Calculated properties

Within HSE06+D3, a sheet of MgPbBr4 (space group P2/m) (2 layers) is found to have a mean distance to the nearest neighbour of 2.755 Å, a height between the outermost atoms of 9.686 Å and a mean spacing of the layers of 6.462 Å. Within DFT (r2SCAN), the (101) surface of Y3AgZn2 (space group P4/mmm) (13.4 Å film) is found to have a mean distance to the nearest neighbour of 3.027 Å, a distance between the film's outermost nuclei of 12.25 Å and a shortest distance between two atoms of 2.931 Å. Within hybrid DFT (HSE06), the (010) facet of Pb4O2SBr2 (space group C2/m, #12) (6.1 Å film) is found to have a mean distance to the nearest neighbour of 2.427 Å, a distance between the film's outermost nuclei of 4.156 Å and a shortest distance between two atoms of 2.053 Å. A (11-20) film of CuIrS2 (about 14 Å thick (on the ordered crystal's own axes), with Ru for the outermost Ir) was studied in DFT (PBEsol), where its mean distance to the nearest neighbour equals 2.174 Å, its height between the outermost atoms equals 12.20 Å and its distance from a replaced site to the nearest atom of the rest of the film equals 2.254 Å.